Calculated properties

Y-doped antipolar orthorhombic Pbca ZrO<sub>2</sub> with 12.5% Y on the cation sites and 3.12% charge-compensating O vacancies on the O sites, clamped to the polar phase's (111) plane at -2% biaxial strain, in its own lowest orientation, one quasi-random Zr28Y4O62 cell | r²SCAN+rVV10 | average Bader charge of Y: 2.25 e | average Bader charge of Zr: 2.68 e | average Bader charge of O: -1.36 e